Simulation summary

The reaction O-Hf(MeCp)2(OMe)* + H2O → O-Hf(MeCp)(OH)(OMe)* + MeCpH (co-reactant's ligand exchange; following O-H* + Hf(MeCp)2Me(OMe) → O-Hf(MeCp)2(OMe)* + CH4; the grafted Hf is bonded to one O of the surface) on α-cristobalite SiO2(101) surface with a single-silanol density of 4.9 nm⁻² (1.63 nm² cell) was studied in transition-state theory on r2SCAN+rVV10 (remark: this method missed its lab check on barriers; a higher saddle may lie on the way), where its log10 of the rate of crossing the barrier in s⁻¹ (from the gas at 1 Torr, per free site, 100 °C) equals -2.4, its log10 of the rate of crossing the barrier in s⁻¹ (from the gas at 1 Torr, per free site, 200 °C) equals -1.4, its log10 of the rate of crossing the barrier in s⁻¹ (from the gas at 1 Torr, per free site, 300 °C) equals -0.7, its log10 of the rate of crossing the barrier in s⁻¹ (from the gas at 1 Torr, per free site, 400 °C) equals -0.3, its log10 of the rate constant of crossing the barrier in s⁻¹ (from the adsorbed state, 100 °C) equals -0.7 and its log10 of the rate constant of crossing the barrier in s⁻¹ (from the adsorbed state, 200 °C) equals 2.2.
Within transition-state theory on rev-vdW-DF2//r2SCAN+rVV10, the etch step (*Si)2(*SiCl)Si• + SF4(g) → (*Si)2(*SiCl)SiF + SF3(g) (the dangling bond taking F from SF4) on Si(100)-(2×1):Cl with one Cl on each dimer atom (1.18 nm² cell) (remark: r2SCAN+rVV10 missed its lab check on barriers; its electronic state is in doubt; semilocal DFT tends to lower or remove radicals' barriers) is found to have a log10 of the rate of crossing the barrier in s⁻¹ (from the gas at 1 Torr, per free site, 25 °C) of 4.1, a log10 of the rate of crossing the barrier in s⁻¹ (from the gas at 1 Torr, per free site, 250 °C) of 3.2, a log10 of the rate of crossing the barrier in s⁻¹ (from the gas at 1 Torr, per free site, 600 °C) of 2.9 and a log10 of the rate constant of crossing the barrier in s⁻¹ (from the adsorbed state, 25 °C) of 11.2.
The reaction H(g) + F* → HF(g) (abstraction by a radical) at a surface C atom at a step's edge on 4H-SiC(0001) with bilayer-height steps and H termination away from the reaction site (a neighbouring C bears H, 2.62 nm² cell) was studied in transition-state theory on HSE06-D3(BJ)//r2SCAN+rVV10 (remark: r2SCAN+rVV10 missed its lab check on barriers; a barrierless path may exist), where its log10 of the rate of crossing the barrier in s⁻¹ (from the gas at 1 Torr, per free site, 1100 °C) equals 3.1, its log10 of the rate of crossing the barrier in s⁻¹ (from the gas at 1 Torr, per free site, 1350 °C) equals 3.6 and its log10 of the rate of crossing the barrier in s⁻¹ (from the gas at 1 Torr, per free site, 1600 °C) equals 3.9.
Within transition-state theory on r2SCAN+rVV10, the etch step (*N)SnF3 + HF(g) → *NH + SnF4(g) (HF breaking the last Sn-N back bond; once the site has reacted with 2 HF; Sn in place of the reacting Si atom; the site also has a dative bond to *NH; the site also has a dative bond to *NH2) on β-Si3N4(0001) with 6.0 NH2 and 6.0 NH per nm² (1.50 nm² cell) (remark: this method missed its lab check on barriers; the products lie above the transition state) is found to have a log10 of the rate of crossing the barrier in s⁻¹ (from the gas at 1 Torr, per free site, 250 °C) of -1.0, a log10 of the rate of crossing the barrier in s⁻¹ (from the gas at 1 Torr, per free site, 600 °C) of 0.4, a log10 of the rate constant of crossing the barrier in s⁻¹ (from the adsorbed state, 25 °C) of -5.8, a log10 of the rate constant of crossing the barrier in s⁻¹ (from the adsorbed state, 250 °C) of 2.0 and a log10 of the rate constant of crossing the barrier in s⁻¹ (from the adsorbed state, 600 °C) of 6.1.
The etch step (*Ge)3GeH + HBr(g) → (*Ge)3GeBr + H2(g) (HBr replacing H) on hydrogen-terminated germanium (111) with one Ge-H bond per top-layer atom (1.25 nm² cell) was studied in transition-state theory on rev-vdW-DF2//r2SCAN+rVV10 (remark: r2SCAN+rVV10 missed its lab check on barriers), where its log10 of the rate of crossing the barrier in s⁻¹ (from the gas at 1 Torr, per free site, 25 °C) equals -8.8, its log10 of the rate of crossing the barrier in s⁻¹ (from the gas at 1 Torr, per free site, 250 °C) equals -3.4, its log10 of the rate of crossing the barrier in s⁻¹ (from the gas at 1 Torr, per free site, 600 °C) equals -0.4, its log10 of the rate constant of crossing the barrier in s⁻¹ (from the adsorbed state, 25 °C) equals -1.7 and its log10 of the rate constant of crossing the barrier in s⁻¹ (from the adsorbed state, 250 °C) equals 4.6.
The reaction SiH3CH3(g) → SiH2CH3* + H* (dissociative adsorption) at neighbouring atoms of two dimers in one row (bare Ge and bare Ge) on clean Si(001)-2×1 (2.36 nm² cell) was studied in transition-state theory on HSE06-D3(BJ)//r2SCAN+rVV10 (remark: r2SCAN+rVV10 missed its lab check on barriers; a state with two lone dangling bonds may have a lower, spin-polarized form), where its log10 of the rate of crossing the barrier in s⁻¹ (from the gas at 1 Torr, per free site, 400 °C) equals 1.2, its log10 of the rate of crossing the barrier in s⁻¹ (from the gas at 1 Torr, per free site, 600 °C) equals 1.4, its log10 of the rate of crossing the barrier in s⁻¹ (from the gas at 1 Torr, per free site, 800 °C) equals 1.6, its log10 of the rate of crossing the barrier in s⁻¹ (from the gas at 1 Torr, per free site, 1000 °C) equals 1.8, its log10 of the rate constant of crossing the barrier in s⁻¹ (from the adsorbed state, 400 °C) equals 7.3 and its log10 of the rate constant of crossing the barrier in s⁻¹ (from the adsorbed state, 600 °C) equals 8.4.